DFT-r2SCAN run on CdMgS2 (R3m) finished: computed VBM–CBM gap = 2.4 eV
r²SCAN+rVV10 run on Zn2Ba3As4 (C2/m) finished: computed VBM–CBM gap = 0.0 eV
DFT-r2SCAN run on CN (Pnnm) finished: computed VBM–CBM gap = 4.1 eV
r²SCAN+U run on Li2MnF6 (P-3m1) finished: computed VBM–CBM gap = 3.5 eV